Relaxed structures from a DFT study of one Re atom on free-standing monolayer GaS with one S vacancy in the upper face

They can include metastable forms and reference structures, such as a clean host or a free molecule. Learned potentials proposed many of the starting structures, and made any amorphous part.

A slab (Ga32ReS31, net moment 1 μB), relaxed in r2SCAN+rVV10:
64
Lattice="14.3082 0 0 -7.1541 12.3913 0 0 0 19" pbc="T T F"
S 1.759 3.094 7.022
S 5.336 3.082 7.047
S 8.914 3.081 7.049
S 12.491 3.094 7.02
S -0.03 6.181 7.044
S 3.548 6.179 7.048
S 7.125 6.18 7.047
S -1.818 9.277 7.043
S 1.758 9.277 7.045
S 5.326 9.271 7.022
S 8.923 9.273 7.023
S -3.597 12.37 7.024
S 3.537 12.369 7.02
S 7.124 12.375 7.015
S 10.7 6.179 7.051
S -0.03 12.377 7.05
Ga 1.765 1.021 8.08
Ga 5.33 1.015 8.117
Ga 8.919 1.013 8.117
Ga 12.482 1.022 8.078
Ga -0.029 4.112 8.11
Ga 3.543 4.111 8.116
Ga 7.124 4.115 8.12
Ga 10.708 4.111 8.117
Ga -1.818 7.213 8.117
Ga 1.758 7.213 8.116
Ga 5.336 7.217 8.116
Ga 8.911 7.219 8.118
Ga -3.609 10.311 8.112
Ga -0.031 10.309 8.117
Ga 3.55 10.312 8.111
Ga 7.124 10.303 8.081
Ga 1.724 0.997 10.518
Ga 12.52 1 10.516
Ga 7.124 10.347 10.518
Ga 5.332 1.016 10.557
Ga 8.918 1.014 10.557
Ga -0.029 4.112 10.552
Ga 3.546 4.112 10.556
Ga 7.124 4.114 10.558
Ga 10.706 4.111 10.557
Ga -1.818 7.213 10.555
Ga 1.759 7.212 10.553
Ga 5.336 7.215 10.556
Ga 8.912 7.217 10.557
Ga -3.609 10.312 10.554
Ga -0.031 10.309 10.554
Ga 3.55 10.312 10.553
S 1.755 3.078 11.627
S 5.334 3.082 11.63
S 8.915 3.08 11.628
S 12.497 3.078 11.63
S -0.029 6.178 11.625
S 3.548 6.179 11.625
S 7.124 6.181 11.63
S 10.7 6.179 11.624
S -1.82 9.278 11.628
S 1.76 9.278 11.624
S 5.336 9.282 11.628
S 8.911 9.285 11.63
S -3.614 12.374 11.629
S -0.03 12.376 11.624
S 3.554 12.372 11.631
Re 7.119 12.376 11.985

A slab (Ga32ReS31, net moment 1 μB), relaxed in r2SCAN+rVV10:
64
Lattice="14.3082 0 0 -7.1541 12.3913 0 0 0 19" pbc="T T F"
S 2.355 3.43 6.613
Re 0.576 2.413 7.277
S 14.121 0.034 7.416
S 12.443 2.947 7.603
S 5.493 3.063 7.712
S 8.995 3.1 7.745
S -0.047 6.193 7.733
S 7.171 6.212 7.711
S 3.608 6.319 7.727
S -1.802 9.283 7.747
S 1.742 9.27 7.711
S 5.386 9.351 7.725
S 3.455 12.32 7.715
S -3.603 12.359 7.739
S -0.036 12.37 7.743
S -3.569 6.192 7.788
S -5.364 9.319 7.759
Ga 3.571 4.119 8.504
Ga 12.442 0.932 8.744
Ga 1.742 0.985 8.829
Ga 5.335 1.005 8.803
Ga 8.899 1.02 8.809
Ga 10.764 4.127 8.847
Ga 7.209 4.156 8.803
Ga -1.773 7.24 8.846
Ga 1.738 7.226 8.795
Ga 8.929 7.245 8.823
Ga 5.414 7.286 8.799
Ga -3.558 10.327 8.838
Ga -0.017 10.309 8.821
Ga 3.525 10.281 8.795
Ga 7.167 10.43 8.777
Ga 0.005 4.141 8.874
Ga 3.469 4.039 11.01
Ga 12.685 0.875 11.197
Ga 5.307 1.005 11.235
Ga 8.941 1.024 11.244
Ga 7.149 4.153 11.231
Ga 1.738 7.217 11.23
Ga 5.394 7.266 11.225
Ga 3.549 10.293 11.231
Ga 7.11 10.668 11.244
Ga 1.581 0.819 11.262
Ga -0.065 4.139 11.292
Ga 10.748 4.068 11.291
Ga -1.791 7.225 11.284
Ga 8.895 7.267 11.261
Ga -3.587 10.327 11.271
Ga -0.02 10.307 11.266
S 3.559 6.116 12.148
S 1.729 2.981 12.206
S 5.284 3.12 12.18
S 12.538 2.951 12.323
S 8.918 3.083 12.328
S 7.133 6.203 12.345
S 10.705 6.182 12.312
S 1.776 9.27 12.336
S 5.395 9.37 12.277
S 8.845 9.397 12.269
S -0.023 12.389 12.317
S 3.637 12.373 12.266
S -0.015 6.191 12.387
S -1.81 9.289 12.363
S -3.655 12.38 12.353

A slab (Ga32ReS31, net moment 3 μB), relaxed in r2SCAN+rVV10:
64
Lattice="14.3082 0 0 -7.1541 12.3913 0 0 0 19" pbc="T T F"
Re 5.303 11.361 6.309
S 7.167 12.337 7.937
S 1.788 3.138 8
S 8.95 9.269 8.018
S -3.547 12.39 7.999
S 7.173 0.005 8.082
S -1.763 3.058 8.107
S 5.38 3.1 8.052
S 8.968 3.086 8.074
S -0.01 6.204 8.058
S 3.567 6.204 8.053
S 7.162 6.185 8.057
S 10.735 6.168 8.093
S -1.793 9.297 8.05
S 1.784 9.304 8.068
S 5.333 9.315 8.059
S 3.634 12.37 8.163
Ga 5.357 1.032 9.128
Ga 1.838 1.07 9.08
Ga 3.576 4.125 9.112
Ga 7.169 4.118 9.138
Ga -1.791 7.237 9.144
Ga 1.77 7.231 9.14
Ga 5.367 7.175 9.135
Ga 8.949 7.23 9.142
Ga -3.588 10.335 9.106
Ga -0.018 10.323 9.149
Ga 8.916 1.058 9.193
Ga 0.02 4.143 9.155
Ga 10.759 4.103 9.181
Ga 3.531 10.28 9.243
Ga 7.195 10.304 9.162
Ga 12.644 1.021 9.255
Ga 1.496 1.098 11.55
Ga 3.573 4.13 11.55
Ga -3.669 10.377 11.544
Ga 5.297 1.039 11.569
Ga 9.03 1.01 11.636
Ga -0.006 4.146 11.601
Ga 7.183 4.111 11.578
Ga 10.801 4.061 11.62
Ga 1.756 7.242 11.583
Ga 5.362 7.235 11.579
Ga -1.819 7.258 11.582
Ga 8.909 7.281 11.582
Ga -0.046 10.334 11.588
Ga 6.963 10.558 11.615
Ga 13.103 0.718 11.651
Ga 3.549 10.319 11.681
S 7.134 0.015 12.628
S 10.879 0.002 12.626
S 3.405 0.06 12.565
S -1.701 2.973 12.622
S 5.364 3.105 12.629
S 3.562 6.2 12.619
S 7.149 6.189 12.635
S 10.713 6.198 12.631
S -1.872 9.34 12.631
S 8.818 9.405 12.595
S 1.801 3.144 12.651
S 8.968 3.085 12.675
S -0.033 6.226 12.656
S 1.726 9.293 12.684
S 5.332 9.257 12.691

A slab (Ga32ReS31, net moment 3 μB), relaxed in r2SCAN+rVV10:
64
Lattice="14.3082 0 0 -7.1541 12.3913 0 0 0 19" pbc="T T F"
S -7.106 12.364 6.989
S 1.81 3.203 7.219
S 5.284 9.221 7.219
S 3.626 0.023 7.305
S -1.8 3.123 7.312
S 8.944 9.24 7.306
S 3.548 12.386 7.31
S 7.158 0.011 7.362
S 5.37 3.105 7.361
S 8.941 3.098 7.356
S -0.02 6.203 7.357
S 3.572 6.198 7.375
S 7.15 6.187 7.36
S 10.723 6.186 7.362
S -1.832 9.317 7.374
S 1.771 9.305 7.357
Ga 12.584 0.992 8.226
Ga 1.795 1.131 8.178
Ga 7.07 10.274 8.178
Ga 5.377 1.042 8.435
Ga 8.951 1.034 8.429
Ga 0.007 4.11 8.412
Ga 3.573 4.131 8.423
Ga 7.158 4.128 8.434
Ga 10.734 4.122 8.429
Ga -1.804 7.241 8.427
Ga 1.765 7.24 8.422
Ga 5.362 7.231 8.422
Ga 8.94 7.213 8.435
Ga -0.02 10.331 8.426
Ga 3.597 10.329 8.411
Ga -3.646 10.365 8.43
Re -7.051 12.333 9.573
Ga 12.7 0.928 10.946
Ga 5.367 1.045 10.874
Ga 8.967 1.037 10.867
Ga 0.011 4.094 10.857
Ga 3.575 4.111 10.867
Ga 7.161 4.126 10.87
Ga 10.739 4.106 10.868
Ga -1.799 7.237 10.86
Ga 1.771 7.238 10.853
Ga 5.381 7.24 10.866
Ga 8.932 7.221 10.874
Ga -0.014 10.33 10.86
Ga 3.613 10.334 10.856
Ga -3.643 10.364 10.868
Ga 1.679 1.026 11.035
Ga 7.105 10.426 11.035
S 7.164 0.007 11.931
S 10.771 0.008 11.927
S 5.37 3.106 11.947
S 8.947 3.095 11.949
S 12.532 3.058 11.927
S -0.011 6.187 11.916
S 3.576 6.196 11.902
S 7.149 6.187 11.946
S 10.729 6.183 11.931
S -1.823 9.313 11.916
S 1.79 9.306 11.916
S 3.574 0.029 11.968
S 1.796 3.125 12.011
S 5.346 9.273 12.009
S 8.915 9.282 11.967

A slab (Ga32ReS31, net moment 3 μB), relaxed in r2SCAN+rVV10:
64
Lattice="14.3082 0 0 -7.1541 12.3913 0 0 0 19" pbc="T T F"
S 6.837 12.028 6.537
S 1.842 3.327 7.632
S 8.953 3.116 7.707
S -0.058 6.287 7.733
S 5.226 9.186 7.676
S 1.691 9.317 7.72
S 7.096 0.039 7.761
S 10.817 0.026 7.782
S 3.403 0.098 7.792
S 5.362 3.134 7.79
S 3.552 6.231 7.792
S 7.134 6.212 7.794
S 10.706 6.207 7.772
S -1.917 9.374 7.808
S 8.819 9.377 7.806
S -1.678 2.944 7.977
Re 13.269 0.642 8.314
Ga 1.445 1.246 8.502
Ga 6.867 10.441 8.65
Ga 3.514 10.348 8.74
Ga 8.982 1.04 8.758
Ga 5.276 1.062 8.833
Ga 7.185 4.133 8.834
Ga 10.746 4.096 8.807
Ga 0.049 4.229 8.79
Ga -1.843 7.283 8.835
Ga 1.743 7.28 8.823
Ga 8.908 7.276 8.845
Ga -0.066 10.366 8.816
Ga 3.583 4.181 8.86
Ga 5.332 7.229 8.868
Ga -3.72 10.429 8.866
Ga -7.019 12.371 10.419
Ga 12.246 1.144 10.713
Ga 8.921 1.066 11.198
Ga 2.127 1.201 11.195
Ga 10.713 4.142 11.241
Ga 0.056 4.15 11.22
Ga 7.179 10.025 11.213
Ga -0.008 10.342 11.25
Ga 3.57 10.314 11.176
Ga 5.384 1.046 11.282
Ga 7.177 4.137 11.274
Ga 3.581 4.165 11.302
Ga -1.794 7.24 11.27
Ga 5.355 7.235 11.302
Ga 8.962 7.211 11.29
Ga 1.76 7.258 11.267
Ga -3.604 10.372 11.312
S 12.55 2.989 12.123
S 10.808 0.041 12.151
S 7.182 0.021 12.325
S -0.014 6.199 12.349
S -1.798 9.314 12.336
S 1.788 9.331 12.329
S 1.794 3.132 12.423
S 5.38 3.119 12.351
S 8.956 3.094 12.352
S -3.562 6.178 12.359
S 3.555 6.228 12.362
S 7.156 6.201 12.36
S -5.343 9.265 12.429
S 5.332 9.321 12.383
S 3.635 0.018 12.463

A slab (Ga32ReS31, net moment 3 μB), relaxed in r2SCAN+rVV10:
64
Lattice="14.3082 0 0 -7.1541 12.3913 0 0 0 19" pbc="T T F"
S 7.154 12.14 6.164
Re -0.002 0.993 7.858
S -1.63 2.974 8.073
S 1.628 2.973 8.077
S -0.001 6.209 8.139
S 7.152 6.229 8.104
S 3.688 0.005 8.165
S 10.616 0.006 8.165
S 5.372 3.08 8.191
S 8.932 3.079 8.191
S 3.566 6.157 8.184
S 10.739 6.156 8.184
S -1.776 9.283 8.15
S 1.773 9.284 8.151
S -5.386 9.427 8.168
S 5.383 9.428 8.166
S -0.003 12.388 8.23
Ga 7.153 10.949 8.889
Ga 3.555 4.055 9.235
Ga 10.751 4.053 9.235
Ga -0.002 4.159 9.231
Ga 7.153 4.183 9.231
Ga -1.78 7.228 9.227
Ga 1.778 7.228 9.227
Ga 5.392 7.309 9.176
Ga 8.914 7.308 9.177
Ga -3.537 10.332 9.233
Ga 3.534 10.333 9.232
Ga 5.393 1.025 9.317
Ga 8.91 1.025 9.317
Ga -0.002 10.302 9.265
Ga 1.915 0.813 9.375
Ga 12.39 0.814 9.376
Ga 7.153 10.514 11.4
Ga 5.39 7.274 11.613
Ga 8.915 7.274 11.614
Ga -0.002 4.124 11.679
Ga 3.53 4.079 11.685
Ga 10.774 4.08 11.685
Ga 7.152 4.159 11.672
Ga -1.781 7.243 11.661
Ga 1.777 7.243 11.661
Ga -0.002 10.318 11.71
Ga -3.564 10.363 11.676
Ga 3.561 10.364 11.676
Ga 1.542 0.898 11.809
Ga 12.76 0.901 11.809
Ga 5.313 1.024 11.752
Ga 8.991 1.024 11.753
S 5.451 9.402 12.614
S 8.855 9.401 12.614
S -0.002 6.195 12.741
S 3.593 6.204 12.676
S 7.152 6.237 12.724
S 10.712 6.204 12.676
S -1.748 3.053 12.77
S 1.744 3.052 12.769
S 5.358 3.122 12.755
S 8.946 3.123 12.755
S -1.804 9.288 12.77
S 1.801 9.288 12.769
S -3.651 12.377 12.835
S -0.002 12.387 12.788
S 3.647 12.378 12.836
